DFT results

Q: What does r²SCAN give for Li12Cu5Cl9 (Amm2) (wavelength: 729, thickness: 10)?
A: The reflectance contrast between polarisations at 729 nm is 31 points.